We ran transition-state theory on r²SCAN+rVV10 on the reaction Zr-O + NH3 → Zr-NH2 + H-O of one molecule with one Zr-O bond in Zr2Al2O7 (amorphous) (reaction at one typical 2.17 Å bond, where the attacked Zr has 8 O ligands and the departing O binds 1 Al and 2 Zr at 97° and 112° to that bond) (remark: not checked against measurements; a learned potential made the glass; other bonds change too; may be several orders of magnitude too high; the search is unsure in glasses with a metal; the attacked bond doesn't fully break; no tunnelling or back reaction) and found that its log10 per-bond rate (s⁻¹, equilibrated with 1 bar of gas, 25 °C) is -58.9.
We ran transition-state theory on r²SCAN+rVV10 on the reaction Si-O + NH3 → Si-NH2 + H-O of one molecule with one Si-O bond in a-SiO2 with a low mass density (attack at the Si of one SiO4 unit, 1.63 Å bond taken as typical, leaving O shared by 2 Si with a bridging angle of 127°) (remark: not checked against measurements; the glass is a bond-switching model; other bonds change too; no tunnelling or back reaction) and found that its log10 per-bond rate (s⁻¹, equilibrated with 1 bar of gas, 400 °C) is -9.7 and its log10 per-bond rate (s⁻¹, equilibrated with 1 bar of gas, 900 °C) is -3.3.
When the reaction Ge-Ge + H2S → Ge-SH + H-Ge of one molecule with one Ge-Ge bond in GeSe (amorphous) (for a typical Ge–Ge bond of 2.72 Å, with 2 Se and 1 Ge neighbors on the attacked atom and 2 Se and 2 Ge on the leaving atom, whose other bonds make angles of 114°, 115° and 127° with this bond) is calculated with transition-state theory on r²SCAN+rVV10 (remark: not checked against measurements; a learned potential made the glass; other bonds change too; includes a lasting rearrangement of the glass; no tunnelling or back reaction), the log10 per-bond rate (s⁻¹, equilibrated with 1 bar of gas, 400 °C) is -4.2 and the log10 per-bond rate (s⁻¹, equilibrated with 1 bar of gas, 900 °C) is -0.1.
We ran transition-state theory on r²SCAN+rVV10 on the reaction Nb-O + NH3 → Nb-NH2 + H-O of one molecule with one Nb-O bond in Nb2O5 (amorphous) (one bond chosen for product stability, 1.86 Å long, coordination 5 O at the attacked Nb and 2 Nb at the leaving O, angle at that O 110°) (remark: not checked against measurements; a learned potential made the glass; other bonds change too; may be several orders of magnitude too high; the search is unsure in glasses with a metal; the attacked bond doesn't fully break; counted from a lower form of the glass; no tunnelling or back reaction) and found that its log10 per-bond rate (s⁻¹, equilibrated with 1 bar of gas, 25 °C) is -4.1.
When the reaction Hf-O + NH3 → Hf-NH2 + H-O of one molecule with one Hf-O bond in HfAl2O5 (amorphous) (one bond chosen for product stability, 1.96 Å long, coordination 6 O at the attacked Hf and 2 Hf at the leaving O, angle at that O 139°) is calculated with transition-state theory on r²SCAN+rVV10 (remark: not checked against measurements; a learned potential made the glass; other bonds change too; may be several orders of magnitude too high; the search is unsure in glasses with a metal; leaves out any barrier to the bond's final parting; no tunnelling or back reaction), the log10 per-bond rate (s⁻¹, equilibrated with 1 bar of gas, 25 °C) is -27.2.
When the reaction Hf-O + H2 → Hf-H + H-O of one molecule with one Hf-O bond in Hf2Si2O5N2 (amorphous) (for cleavage of one typical 2.17 Å bond between the attacked Hf center with 6 O and 1 N ligands and a leaving O shared by 1 Si and 2 Hf at 98 and 121 degrees to that bond) is calculated with transition-state theory on r²SCAN+rVV10 (remark: not checked against measurements; a learned potential made the glass; other bonds change too; may be several orders of magnitude too high; the search is unsure in glasses with a metal; the attacked bond doesn't fully break; no tunnelling or back reaction), the log10 per-bond rate (s⁻¹, equilibrated with 1 bar of gas, 25 °C) is -26.1.
When the reaction La-O + H2 → La-H + H-O of one molecule with one La-O bond in La2Si2O7 (amorphous) (one typical reaction site, bond length 2.53 Å, first shell of the attacked La: 8 O, of the leaving O: 4 La at 93°, 103° and 111° to the bond) is calculated with transition-state theory on r²SCAN+rVV10 (remark: not checked against measurements; a learned potential made the glass; other bonds change too; the search is unsure in glasses with a metal; counted from a lower form of the glass; no tunnelling or back reaction), the log10 per-bond rate (s⁻¹, equilibrated with 1 bar of gas, 400 °C) is -9.9 and the log10 per-bond rate (s⁻¹, equilibrated with 1 bar of gas, 900 °C) is -2.9.
We ran transition-state theory on r²SCAN+rVV10 on the reaction Ga-O + NH3 → Ga-NH2 + H-O of one molecule with one Ga-O bond in amorphous InGaZnO4 (at one 1.84 Å bond picked as typical, with the attacked Ga bonded to 4 O, and the leaving O to 2 Ga and 1 Zn at angles of 111° and 113° to the bond) (remark: not checked against measurements; a learned potential made the glass; other bonds change too; may be several orders of magnitude too high; the search is unsure in glasses with a metal; the attacked bond doesn't fully break; no tunnelling or back reaction) and found that its log10 per-bond rate (s⁻¹, equilibrated with 1 bar of gas, 25 °C) is -39.1.